Relaxed structures from a DFT study of these cases:
- an N vacancy with added O near the interface of SiO2 on GaN(1-100)
- an N vacancy near the interface of SiO2 on GaN(1-100)

They can include metastable forms and reference structures, such as a clean host or a free molecule. Learned potentials proposed many of the starting structures, and made any amorphous part.

A periodic cell (Ga80H4N79O71Si35, net moment 1 μB), relaxed in r2SCAN:
269
Lattice="12.7344 0 0 0 10.3688 0 -0.7418 0.9081 25.2844" pbc="T T T"
N 10.895 4.706 0.412
Ga 10.91 2.732 0.585
N 4.575 4.848 0.621
Ga 10.936 7.938 0.639
Ga 1.397 8.047 0.606
N 10.858 9.891 0.631
N 1.47 10.037 0.592
Ga 1.407 2.8 0.675
N 7.714 4.616 0.693
N 1.399 4.753 0.66
Ga 7.743 8.021 0.68
Ga 4.597 2.891 0.794
Ga 4.553 8.069 0.796
N 4.626 10.023 0.816
Ga 7.737 2.704 0.938
N 7.703 9.99 0.892
Ga 12.525 0.242 1.485
Ga 9.34 5.367 1.539
Ga 12.485 5.428 1.464
N 12.516 2.192 1.565
Ga 6.171 5.433 1.646
Ga 2.97 5.486 1.588
N 9.345 7.315 1.614
N 12.551 7.38 1.579
Ga 9.353 0.215 1.711
Ga 2.991 0.289 1.684
N 2.986 2.24 1.673
N 9.411 2.159 1.717
N 2.925 7.427 1.667
N 6.162 7.376 1.67
Ga 6.153 0.273 1.826
N 6.116 2.212 1.824
N 12.508 4.79 3.341
Ga 12.514 2.828 3.405
N 2.973 4.815 3.427
N 9.35 4.779 3.411
Ga 12.534 8.011 3.414
N 12.531 9.976 3.363
Ga 9.376 2.827 3.512
Ga 2.97 2.86 3.494
N 6.153 4.807 3.486
Ga 2.943 8.031 3.494
Ga 6.157 8.005 3.507
Ga 9.352 7.975 3.452
N 9.354 9.933 3.513
N 2.969 9.988 3.49
Ga 6.151 2.858 3.598
N 6.149 9.954 3.598
Ga 1.354 5.433 4.332
Ga 10.949 5.425 4.338
Ga 7.771 0.235 4.438
Ga 10.966 0.228 4.369
Ga 1.355 0.254 4.361
Ga 4.542 0.253 4.449
N 1.36 2.21 4.371
N 4.539 2.207 4.45
N 7.778 2.193 4.436
N 10.966 2.185 4.402
Ga 4.548 5.448 4.394
Ga 7.769 5.427 4.381
N 1.358 7.384 4.402
N 4.541 7.393 4.415
N 7.759 7.37 4.397
N 10.959 7.373 4.374
Ga 1.366 2.839 6.21
Ga 10.946 2.836 6.228
N 1.367 4.794 6.185
N 4.559 4.8 6.232
N 7.762 4.79 6.223
N 10.941 4.792 6.191
Ga 1.373 8.022 6.239
Ga 7.747 8.017 6.229
Ga 10.956 8.013 6.217
N 1.371 9.977 6.202
N 10.952 9.968 6.211
Ga 4.554 2.846 6.266
Ga 7.768 2.838 6.26
Ga 4.543 8.022 6.257
N 4.546 9.972 6.266
N 7.755 9.968 6.259
N 2.952 2.197 7.141
N 12.523 2.195 7.149
Ga 2.951 5.434 7.135
Ga 6.165 5.433 7.143
Ga 9.359 5.428 7.141
Ga 12.522 5.434 7.14
N 9.35 7.377 7.108
Ga -0.204 10.608 7.145
Ga 9.36 10.616 7.135
N 6.165 2.201 7.156
N 9.359 2.202 7.17
N -0.195 7.384 7.185
N 2.952 7.387 7.196
N 6.144 7.383 7.153
Ga 2.949 10.611 7.155
Ga 6.151 10.613 7.154
Ga 9.339 8.03 8.927
Ga -0.215 2.843 8.973
Ga 2.965 2.835 8.963
Ga 6.17 2.846 8.985
Ga 9.344 2.848 9.009
N -0.213 4.796 8.985
N 2.957 4.792 8.969
N 6.173 4.799 8.984
N 9.358 4.792 8.989
Ga -0.187 8.016 9.043
Ga 6.134 8.023 8.992
N -0.206 9.968 8.979
N 2.958 9.966 8.985
N 6.146 9.973 8.978
N 9.345 9.986 8.964
Ga 2.956 8.021 9.055
N 7.755 7.371 9.836
N 10.907 7.365 9.837
N 1.374 2.169 9.856
N 4.571 2.187 9.861
N 7.746 2.22 9.944
N 10.937 2.227 9.93
Ga 1.373 5.442 9.913
Ga 4.561 5.442 9.873
Ga 7.773 5.42 9.921
Ga 10.938 5.424 9.943
Ga 1.378 10.57 9.926
Ga 4.553 10.595 9.904
Ga 7.741 10.634 9.868
Ga 10.937 10.64 9.871
N 4.55 7.392 9.977
N 1.396 7.384 10.081
Ga 1.396 2.84 11.639
Ga 7.781 8.047 11.621
Ga 10.956 8.067 11.639
Ga 4.567 2.847 11.659
N 1.387 4.808 11.725
N 4.576 4.804 11.678
N 4.543 9.961 11.726
N 7.728 9.993 11.673
N 10.91 10.023 11.682
Ga 7.726 2.85 11.803
Ga 10.959 2.839 11.782
N 7.809 4.79 11.782
N 10.954 4.81 11.818
Ga 4.592 8.025 11.845
N 1.399 9.914 11.754
Ga 1.423 7.995 12.02
N 2.973 2.216 12.524
N -0.146 2.103 12.613
Ga 6.169 5.39 12.639
N 6.271 7.343 12.604
N 9.345 7.429 12.587
Ga 9.319 10.608 12.603
N 6.108 2.152 12.717
N 9.342 2.174 12.655
Ga 3.009 5.412 12.673
Ga -0.217 10.489 12.658
Ga 2.97 10.603 12.721
Ga 6.141 10.556 12.663
Ga -0.158 5.252 12.807
Ga 9.368 5.455 12.795
N 3.145 7.37 13.111
O 0.201 7.046 13.346
H 9.359 2.472 13.633
Si 2.917 2.849 14.169
O 2.869 4.438 14.17
O 5.998 4.433 14.176
Si 9.291 8.153 14.202
O -0.164 9.475 14.193
O 6.148 9.548 14.189
O 9.282 9.751 14.188
H 2.894 10.264 14.195
Si 0.06 2.661 14.261
Si 5.785 2.858 14.321
O -0.214 4.235 14.306
Si 6.418 7.972 14.25
O 9.441 5.031 14.577
Si 12.248 7.97 14.604
O 1.547 2.244 14.789
O 4.307 2.361 14.822
O 10.675 7.627 14.839
Si 3.67 7.497 14.902
O 7.891 7.601 14.853
O 5.252 7.096 14.96
O 11.707 1.787 15.075
O 6.733 2.201 15.416
O 3.731 8.942 15.687
O 2.86 6.492 15.877
O 0.144 7.403 15.95
Si 9.397 4.707 16.154
O 10.383 3.477 16.509
Si 11.379 2.242 16.59
O 7.937 4.173 16.585
Si 7.291 2.729 16.835
O 8.244 1.485 17.161
O 9.756 5.857 17.241
O 0.03 2.712 17.264
Si 3.929 9.204 17.292
O 10.78 1.011 17.438
Si 2.816 6.466 17.517
Si 0.116 7.649 17.547
O 2.812 10.328 17.643
O 0.383 9.241 17.683
O 3.682 7.753 17.983
O 5.311 9.681 18.017
O 6.274 2.956 18.053
O 1.302 6.665 18.06
Si 9.357 1.063 18.209
O 3.462 5.137 18.17
O 11.504 7.337 18.356
Si 1.479 10.061 18.524
Si 10.141 6.523 18.661
Si 0.441 2.563 18.818
O 9.034 9.995 18.79
O 0.902 1.055 19.12
O 1.616 3.584 19.098
O 8.92 7.471 19.137
O 9.404 2.219 19.344
O 4.117 2.794 19.344
Si 3.111 4.051 19.332
Si 5.71 2.571 19.507
Si 5.653 9.868 19.62
O 1.88 9.071 19.706
O 11.937 2.959 19.754
Si 8.565 8.876 19.837
O 6.053 1.044 19.865
O 10.431 5.56 19.953
O 6.955 8.988 20.059
Si 10.601 2.377 20.43
O 4.35 9.563 20.557
O 6.335 3.457 20.719
O 3.182 4.663 20.817
O 10.928 0.886 20.929
O 3.3 7.23 20.879
Si 2.947 8.786 20.858
O 8.168 5.307 21.174
O 5.498 5.88 21.226
O 9.451 9.07 21.199
Si 9.765 5.045 21.345
O 10.088 3.461 21.507
Si 6.676 4.804 21.539
Si 3.896 5.905 21.52
O 12.082 8.969 21.775
Si 10.736 9.893 21.78
O 2.09 9.132 22.175
O 10.358 5.741 22.718
Si 0.6 9.278 22.796
O 3.487 5.817 23.096
O 0.326 10.866 23.111
O 6.667 4.68 23.164
O 10.536 10.426 23.288
O 2.638 0.906 23.833
O 8.22 11.049 23.81
O 8.271 6.592 23.928
O 5.437 11.087 23.877
Si 9.878 6.461 24.099
O 5.634 6.837 24.132
Si 6.894 5.855 24.245
O 0.55 8.418 24.16
Si 9.756 1.037 24.27
Si 1.102 1.293 24.253
O 10.104 2.602 24.355
O 0.787 2.856 24.355
Si 4.042 6.639 24.361
O 10.435 7.927 24.355
Si 6.872 1.179 24.534
Si 4.039 1.316 24.491
O 4.087 2.912 24.534
O 3.478 8.119 24.511
H 7.06 8.735 24.456
O 6.974 2.752 24.656
H 0.688 6.004 24.98

A periodic cell (Ga80H4N79O71Si35, charge +1), relaxed in r2SCAN:
269
Lattice="12.7344 0 0 0 10.3688 0 -0.7418 0.9081 25.2844" pbc="T T T"
N 10.895 4.71 0.416
Ga 10.907 2.737 0.59
N 4.574 4.845 0.629
Ga 10.934 7.943 0.647
Ga 1.394 8.049 0.605
N 10.854 9.896 0.645
N 1.465 10.038 0.6
Ga 1.406 2.8 0.681
N 7.714 4.617 0.698
N 1.397 4.753 0.668
Ga 7.74 8.022 0.691
Ga 4.595 2.888 0.799
Ga 4.551 8.066 0.801
N 4.624 10.02 0.829
Ga 7.734 2.705 0.943
N 7.7 9.99 0.904
Ga 12.522 0.244 1.49
Ga 9.339 5.369 1.54
Ga 12.482 5.43 1.465
N 12.513 2.194 1.574
Ga 6.171 5.432 1.649
Ga 2.969 5.486 1.591
N 9.345 7.317 1.627
N 12.549 7.382 1.589
Ga 9.349 0.217 1.72
Ga 2.987 0.287 1.689
N 2.983 2.238 1.684
N 9.408 2.161 1.726
N 2.921 7.427 1.676
N 6.161 7.375 1.686
Ga 6.15 0.272 1.835
N 6.113 2.211 1.834
Ga 12.512 2.83 3.41
N 2.971 4.816 3.437
N 9.349 4.781 3.42
N 12.506 4.792 3.35
Ga 12.533 8.014 3.42
N 12.529 9.978 3.376
Ga 9.374 2.828 3.517
Ga 2.968 2.861 3.499
N 6.153 4.808 3.496
Ga 2.942 8.032 3.499
Ga 6.159 8.006 3.518
Ga 9.352 7.977 3.46
N 9.353 9.934 3.527
N 2.967 9.988 3.502
Ga 6.15 2.859 3.605
N 6.15 9.954 3.614
Ga 1.352 5.436 4.334
Ga 10.947 5.426 4.34
Ga 7.772 0.235 4.449
Ga 10.964 0.23 4.375
Ga 1.353 0.257 4.365
N 1.357 2.213 4.382
N 10.964 2.187 4.414
Ga 4.547 5.449 4.397
Ga 7.77 5.428 4.385
N 1.355 7.387 4.417
N 4.54 7.394 4.428
N 7.765 7.372 4.422
N 10.959 7.376 4.393
Ga 4.541 0.255 4.454
N 4.537 2.209 4.461
N 7.777 2.193 4.451
Ga 1.363 2.845 6.213
Ga 10.942 2.838 6.232
N 1.363 4.8 6.196
N 4.558 4.804 6.244
N 7.762 4.793 6.236
N 10.939 4.795 6.204
Ga 1.37 8.028 6.245
Ga 7.758 8.018 6.25
Ga 10.957 8.018 6.227
N 1.368 9.982 6.217
N 10.951 9.971 6.228
Ga 7.767 2.839 6.267
Ga 4.553 2.85 6.27
Ga 4.547 8.027 6.261
N 4.546 9.976 6.279
N 7.76 9.969 6.281
Ga 2.95 5.44 7.134
Ga 6.165 5.436 7.147
Ga 9.357 5.428 7.147
Ga 12.518 5.436 7.141
Ga -0.206 10.617 7.15
N 2.949 2.205 7.151
N 6.163 2.204 7.169
N 9.358 2.202 7.189
N 12.519 2.202 7.163
N -0.198 7.388 7.214
N 2.95 7.393 7.207
N 6.149 7.386 7.17
N 9.367 7.38 7.157
Ga 2.948 10.62 7.156
Ga 6.151 10.617 7.159
Ga 9.364 10.616 7.152
Ga -0.224 2.847 8.978
Ga 2.962 2.848 8.964
Ga 9.339 2.845 9.018
Ga 6.166 2.85 8.99
N -0.221 4.805 8.998
N 2.95 4.807 8.98
N 6.169 4.804 8.997
N 9.354 4.796 9.003
Ga 2.965 8.038 9.046
Ga 6.144 8.028 8.998
Ga 9.358 8.029 8.969
N -0.206 9.979 8.998
N 2.955 9.98 8.996
N 6.146 9.976 8.991
N 9.355 9.982 8.997
Ga -0.178 8.035 9.05
N 1.369 2.192 9.869
N 4.564 2.197 9.87
Ga 4.558 5.45 9.874
Ga 7.766 5.416 9.933
Ga 10.929 5.416 9.945
Ga 1.369 5.459 9.907
N 7.766 7.371 9.865
Ga 1.38 10.599 9.926
Ga 4.552 10.608 9.906
Ga 7.737 10.637 9.877
Ga 10.945 10.631 9.9
N 7.742 2.222 9.959
N 10.933 2.216 9.952
N 4.549 7.401 9.983
N 10.958 7.374 9.955
N 1.398 7.408 10.1
Ga 1.381 2.871 11.643
Ga 7.754 8.05 11.642
Ga 4.554 2.857 11.665
N 4.558 4.816 11.684
N 1.355 4.854 11.732
Ga 10.844 8.061 11.714
N 4.529 9.972 11.733
N 7.724 9.993 11.685
N 10.945 9.971 11.736
Ga 7.708 2.846 11.814
Ga 10.936 2.852 11.784
N 7.785 4.788 11.8
N 10.905 4.818 11.816
Ga 4.592 8.039 11.837
N 1.387 9.945 11.764
Ga 1.533 8.052 11.971
N 2.951 2.241 12.53
N -0.163 2.153 12.625
N 6.248 7.344 12.616
Ga 9.31 10.609 12.616
N 6.088 2.154 12.724
N 9.335 2.167 12.658
Ga 2.992 5.415 12.665
Ga 6.145 5.385 12.658
N 9.313 7.429 12.66
Ga -0.199 10.555 12.692
Ga 2.974 10.637 12.735
Ga 6.131 10.564 12.674
Ga -0.217 5.285 12.757
Ga 9.325 5.438 12.824
O -0.26 7.285 12.99
N 3.081 7.378 13.11
H 9.36 2.447 13.642
Si 2.895 2.874 14.178
O 5.988 4.423 14.189
O 2.861 4.461 14.167
O -0.191 9.554 14.231
O 6.095 9.551 14.195
O 9.19 9.783 14.208
H 2.874 10.282 14.205
Si 0.037 2.742 14.272
Si 5.762 2.849 14.336
O -0.201 4.329 14.29
Si 6.363 7.979 14.264
Si 9.208 8.189 14.269
O 9.462 5.048 14.593
Si 12.139 8.059 14.569
O 1.514 2.293 14.795
O 4.276 2.368 14.828
O 5.197 7.083 14.938
Si 3.623 7.493 14.916
O 7.822 7.608 14.896
O 10.6 7.733 14.938
O 11.659 1.879 15.06
O 6.684 2.151 15.424
O 3.683 8.93 15.695
O 0.165 7.335 15.768
O 2.845 6.45 15.862
Si 9.356 4.703 16.168
O 7.893 4.136 16.514
Si 11.358 2.268 16.604
O 10.371 3.512 16.563
Si 7.273 2.694 16.828
O 8.255 1.472 17.132
O 9.636 5.865 17.25
O 0.022 2.716 17.26
Si 3.901 9.176 17.309
O 10.772 1.009 17.42
Si 0.11 7.57 17.402
Si 2.798 6.409 17.502
O 0.425 9.15 17.542
O 2.8 10.307 17.672
O 1.253 6.569 17.956
O 3.635 7.713 17.973
O 5.299 9.635 18.005
O 6.294 2.936 18.068
Si 9.352 1.07 18.207
O 3.436 5.089 18.168
O 11.483 7.297 18.196
Si 1.434 9.986 18.485
Si 10.121 6.536 18.636
Si 0.425 2.502 18.813
O 9.009 10.023 18.818
O 0.785 0.955 19.061
O 1.651 3.452 19.105
O 8.937 7.509 19.135
O 9.408 2.247 19.318
Si 3.111 4.008 19.35
O 4.154 2.788 19.385
Si 5.741 2.55 19.53
Si 5.632 9.843 19.612
O 1.816 8.991 19.673
O 11.943 2.941 19.757
O 6.058 1.011 19.857
O 10.442 5.598 19.938
Si 8.546 8.89 19.856
O 6.931 8.962 20.06
Si 10.588 2.392 20.427
O 4.298 9.556 20.508
O 6.39 3.425 20.735
O 3.134 4.657 20.818
Si 2.905 8.763 20.83
O 10.881 0.901 20.943
O 3.296 7.217 20.885
O 8.165 5.337 21.154
O 5.476 5.83 21.217
O 9.421 9.082 21.223
Si 9.764 5.078 21.329
O 10.083 3.493 21.487
Si 6.689 4.795 21.538
Si 3.877 5.883 21.523
O 12.058 8.982 21.775
Si 10.711 9.905 21.794
O 2.062 9.14 22.144
O 10.352 5.764 22.709
Si 0.582 9.287 22.791
O 3.479 5.806 23.102
O 0.318 10.876 23.111
O 6.696 4.682 23.163
O 10.533 10.43 23.306
O 2.633 0.893 23.845
O 8.215 11.05 23.823
O 8.271 6.608 23.943
O 5.432 11.08 23.888
Si 9.878 6.471 24.099
O 5.63 6.827 24.13
Si 6.898 5.858 24.247
O 0.548 8.428 24.157
Si 9.749 1.042 24.282
Si 1.098 1.293 24.257
O 10.097 2.607 24.363
O 0.789 2.857 24.364
Si 4.037 6.633 24.363
O 10.441 7.932 24.366
Si 6.865 1.179 24.544
Si 4.034 1.309 24.499
O 4.079 2.905 24.543
O 3.475 8.113 24.518
H 7.05 8.731 24.469
O 6.96 2.752 24.664
H 0.688 6.001 24.987

A periodic cell (Ga80H4N79O71Si35, net moment 1 μB), relaxed in r2SCAN:
269
Lattice="12.7344 0 0 0 10.3688 0 -0.7418 0.9081 25.2844" pbc="T T T"
N 10.896 4.694 0.413
Ga 10.912 2.721 0.584
N 4.577 4.837 0.621
Ga 10.937 7.924 0.633
Ga 1.398 8.035 0.615
N 10.863 9.878 0.625
N 1.476 10.025 0.593
Ga 1.41 2.789 0.669
N 7.715 4.601 0.694
N 1.4 4.742 0.657
Ga 7.749 8.008 0.674
Ga 4.602 2.88 0.791
Ga 4.557 8.06 0.799
N 4.632 10.013 0.814
Ga 7.743 2.69 0.934
N 7.709 9.977 0.887
Ga 12.528 0.23 1.48
Ga 9.341 5.355 1.538
Ga 12.486 5.416 1.461
N 12.52 2.18 1.56
Ga 6.175 5.422 1.643
Ga 2.971 5.474 1.584
N 9.348 7.302 1.613
N 12.549 7.367 1.578
Ga 9.358 0.201 1.706
Ga 2.996 0.279 1.681
N 9.415 2.146 1.716
N 2.989 2.229 1.667
N 2.929 7.415 1.668
N 6.17 7.366 1.667
Ga 6.16 0.261 1.821
N 6.121 2.199 1.819
N 12.509 4.777 3.336
Ga 12.516 2.815 3.4
N 2.975 4.804 3.422
N 9.352 4.766 3.408
Ga 9.355 7.963 3.449
Ga 12.532 8 3.411
N 12.532 9.964 3.358
Ga 2.972 2.849 3.488
Ga 9.379 2.814 3.509
N 6.157 4.795 3.48
Ga 2.947 8.02 3.492
Ga 6.167 7.994 3.504
N 9.358 9.92 3.508
N 2.973 9.976 3.486
Ga 6.156 2.846 3.592
N 6.156 9.942 3.593
Ga 1.355 5.423 4.324
Ga 10.95 5.412 4.332
Ga 1.357 0.243 4.353
Ga 4.548 0.243 4.439
Ga 7.777 0.221 4.435
Ga 10.968 0.216 4.363
N 1.362 2.199 4.363
N 4.543 2.196 4.44
N 7.781 2.18 4.433
N 10.969 2.172 4.397
Ga 4.553 5.437 4.385
Ga 7.773 5.415 4.376
N 1.358 7.373 4.394
N 4.549 7.381 4.403
N 7.767 7.359 4.402
N 10.96 7.36 4.372
Ga 1.365 2.83 6.2
Ga 10.945 2.823 6.221
N 1.366 4.785 6.175
N 4.566 4.789 6.22
N 7.764 4.777 6.216
N 10.939 4.778 6.184
Ga 1.372 8.012 6.228
Ga 4.555 8.013 6.241
Ga 7.76 8.004 6.237
Ga 10.956 8.001 6.214
N 1.37 9.967 6.193
N 10.952 9.955 6.205
Ga 4.558 2.837 6.255
Ga 7.771 2.825 6.255
N 4.551 9.962 6.253
N 7.761 9.955 6.257
N 2.954 2.19 7.125
N 6.166 2.189 7.149
N 12.523 2.185 7.139
Ga 2.957 5.426 7.113
Ga 6.169 5.421 7.135
Ga 9.358 5.414 7.135
Ga 12.52 5.42 7.128
N 6.152 7.371 7.149
N 9.363 7.365 7.131
Ga -0.205 10.598 7.136
Ga 2.952 10.606 7.136
Ga 6.154 10.601 7.143
Ga 9.364 10.599 7.137
N 9.36 2.185 7.166
N -0.199 7.371 7.178
N 2.961 7.378 7.162
Ga 2.965 2.831 8.946
N 2.962 4.786 8.944
Ga -0.222 2.831 8.964
Ga 6.169 2.835 8.976
Ga 9.345 2.826 9.004
N -0.22 4.787 8.974
N 6.175 4.787 8.977
N 9.352 4.774 8.977
Ga -0.184 8.005 9.03
Ga 2.967 8.021 9.008
Ga 6.145 8.01 8.987
Ga 9.364 8.01 8.959
N -0.208 9.955 8.966
N 2.96 9.967 8.961
N 6.144 9.96 8.965
N 9.347 9.966 8.967
N 1.373 2.169 9.838
N 4.568 2.181 9.849
N 7.763 7.351 9.845
N 7.743 2.204 9.938
N 10.936 2.189 9.923
Ga 4.56 5.435 9.854
Ga 7.773 5.399 9.922
Ga 10.925 5.414 9.927
Ga 1.381 5.452 9.876
N 10.935 7.365 9.911
Ga 1.379 10.575 9.9
Ga 4.548 10.59 9.885
Ga 7.735 10.616 9.856
Ga 10.942 10.598 9.882
N 1.423 7.395 10.008
N 4.548 7.385 9.952
Ga 4.557 2.842 11.648
Ga 1.388 2.852 11.616
Ga 7.766 8.02 11.631
N 1.387 4.81 11.681
N 4.563 4.8 11.66
Ga 10.944 8 11.744
N 1.379 9.932 11.723
N 10.938 9.94 11.699
N 4.521 9.957 11.706
N 7.712 9.966 11.655
Ga 7.716 2.829 11.799
Ga 10.938 2.834 11.758
N 7.793 4.771 11.788
N 10.894 4.782 11.779
Ga 4.558 8.022 11.815
Ga 1.432 8.016 11.931
N 2.959 2.226 12.512
O -0.204 7.217 12.478
N -0.162 2.142 12.599
N 9.339 2.133 12.628
Ga 2.986 5.414 12.639
Ga 6.146 5.373 12.632
N 6.226 7.328 12.584
N 9.325 7.406 12.645
Ga 6.125 10.541 12.647
Ga 9.315 10.569 12.569
N 6.095 2.137 12.71
Ga -0.203 5.334 12.664
Ga -0.211 10.535 12.655
Ga 2.951 10.613 12.699
Ga 9.349 5.427 12.818
N 3.054 7.379 13.076
H 9.365 2.404 13.614
Si 0.047 2.778 14.224
Si 2.913 2.874 14.154
O -0.169 4.365 14.206
O 6.009 4.415 14.171
O 2.92 4.464 14.153
Si 6.313 7.954 14.232
Si 9.17 8.16 14.249
O -0.213 9.516 14.152
O 6.056 9.531 14.169
O 9.136 9.763 14.168
H 2.852 10.28 14.173
Si 5.776 2.843 14.318
O 9.48 5.036 14.601
O 1.518 2.324 14.768
O 4.292 2.356 14.813
O 5.131 7.074 14.909
Si 3.56 7.52 14.88
O 7.769 7.581 14.859
O 10.519 7.747 14.996
O 11.672 1.955 15.068
O 6.717 2.18 15.418
Si 11.749 8.794 15.367
O 3.682 8.958 15.674
O 2.72 6.538 15.855
O -0.003 7.683 16.071
Si 9.418 4.746 16.185
Si 11.418 2.331 16.621
O 10.48 3.612 16.637
O 7.975 4.135 16.559
Si 7.296 2.714 16.826
O 8.238 1.467 17.167
O 0.113 2.683 17.277
O 9.67 5.928 17.266
Si 3.852 9.223 17.284
O 10.792 1.089 17.43
Si 2.731 6.496 17.496
O 2.706 10.331 17.597
Si 0.045 7.72 17.688
O 6.278 2.983 18.035
O 3.62 7.765 17.958
O 0.263 9.303 17.985
O 5.213 9.708 18.049
O 3.399 5.165 18.122
O 1.238 6.698 18.087
Si 9.369 1.045 18.199
O 11.447 7.331 18.486
Si 1.474 10.127 18.629
Si 10.081 6.51 18.715
O 9.107 9.938 18.724
Si 0.453 2.613 18.855
O 0.989 1.149 19.239
O 1.562 3.695 19.172
O 8.862 7.439 19.227
O 4.075 2.822 19.26
Si 3.091 4.097 19.31
O 9.367 2.149 19.388
Si 5.667 2.606 19.472
Si 5.633 9.904 19.634
O 11.881 2.98 19.704
O 6.008 1.087 19.847
Si 8.574 8.897 19.83
O 1.981 9.153 19.771
O 10.384 5.495 19.96
O 6.97 9.065 20.028
Si 10.595 2.351 20.43
O 6.26 3.493 20.699
O 4.412 9.575 20.665
O 3.256 4.68 20.797
O 11.005 0.878 20.921
O 3.32 7.245 20.883
Si 3.001 8.807 20.932
O 8.162 5.253 21.217
O 5.532 5.938 21.245
O 9.456 9.117 21.189
Si 9.756 4.995 21.37
O 10.088 3.413 21.531
Si 3.929 5.928 21.522
Si 6.654 4.803 21.552
O -0.639 8.946 21.783
Si 10.764 9.895 21.773
O 2.11 9.097 22.237
O 10.366 5.707 22.727
Si 0.604 9.249 22.817
O 3.501 5.817 23.092
O 0.335 10.839 23.12
O 6.613 4.662 23.176
O 10.55 10.43 23.279
O 2.646 0.902 23.83
O 8.228 11.033 23.804
O 8.268 6.551 23.915
O 5.444 11.078 23.874
Si 9.875 6.44 24.098
O 5.639 6.84 24.15
Si 6.884 5.837 24.249
O 0.531 8.388 24.178
Si 9.762 1.028 24.265
Si 1.109 1.279 24.253
O 10.417 7.913 24.346
O 10.106 2.593 24.355
O 0.788 2.841 24.351
Si 4.045 6.633 24.365
Si 6.881 1.166 24.529
Si 4.048 1.308 24.489
O 4.099 2.903 24.532
O 3.477 8.11 24.516
H 7.084 8.723 24.451
O 6.994 2.738 24.652
H 0.688 5.997 24.978
